Simulation summary

a bilayer of GaSe-type GaInS2 (S-Ga-In-S from the bottom) on PtSe2 in AbC AbbA stacking, sites lettered from the bottom, anions in capitals, strained to a common lattice / rev-vdW-DF2 with spin-orbit coupling (remark: not checked against measurements) / computed energy band gap: 1.09 eV